First-principles data

hydroxylated monoclinic HfO2(-111), with 2.3 terminal OH and 2.3 bridging OH per nm², surface Hf atom (bonded to 6 O, and to N of the adsorbate; 1.5 Å below the adsorbate-free surface's top heavy atom; one of 2 alike) beside the adsorbed product of the step O-H* + W(NtBu)2(NMe2)2 → O-W(NtBu)2(NMe2)* + HNMe2, coverage 0.76 per nm² by HSE06 ΔSCF on r2SCAN+rVV10 geometries (remark: its lab check passed, but had no case like this; its calibration, in a metal, may not carry over; the product may have lower forms; less sure for a transition metal in a compound) => EB(Hf 4f7/2) (adsorbate-free surface E_vac = 0, calibrated to one experimental line) 21.33 eV